DFT results

## tetragonal Li2PdSi2 (I41/amd, #141)
r²SCAN results
ρ_calc: 4.04 g/cm3
energy above the lowest-energy combination of other phases: 53 meV per atom
cohesive energy per atom: 3.71 eV per atom
N(E_F): 0.30 per eV per atom